r2SCAN shifted to the HSE06 gap run on CmVO4 (I4_1/amd) finished: n(E ⊥ c) at 589 nm = 2.08, refractive index along the c axis at 589 nm = 2.23
r²SCAN run on Sc3S4 (Cmmm) (remark: metallic, and in good metals electrons carry most of the heat) finished: electronic heat conductivity λe at 300 K by the Wiedemann–Franz–Lorenz law = 32 W m-1 K-1, bulk-to-shear modulus ratio = 1.41, longitudinal sound velocity vL = 6.95 km s⁻¹, transverse sound velocity = 4.19 km s⁻¹, Debye sound velocity vD = 4.64 km s⁻¹, ΘD = 509 K, minimum lattice thermal conductivity = 1.2 W m-1 K-1
r²SCAN run on Cu2Ir2La3Si4 (Immm) finished: average QTAIM charge of La = 1.52 e, average QTAIM charge of Ir = -1.41 e, average QTAIM charge of Cu = -0.60 e, average QTAIM charge of Si = -0.14 e
r2SCAN+rVV10 run on K2RbOI (P4/mmm) finished: average QTAIM charge of Rb = 0.77 e, average QTAIM charge of K = 0.79 e, average QTAIM charge of O = -1.52 e, average QTAIM charge of I = -0.82 e